Ca2 O6 Si1 Ti1 in P2_1/c
functional: DFT-HSE06
theoretical electronic band gap: 4.42 eV